DFT results

| Formula | Case | Method | Ti-N distance (bond to the leaving group) [Å] | Magnitude of the imaginary frequency [cm-1] |
|---|---|---|---|---|
| transition state in the aqueous cleavage of the Ti-N bond of Ti(OOH)(OH)2-NHTi(OH)3 (a cluster model of titanium nitride in peroxide) by water | 3 further explicit waters, in pure water, hydrolysis; at this point: Ti-N breaks and H transfer | B3LYP-D4/C-PCM | 3.022 | 89 |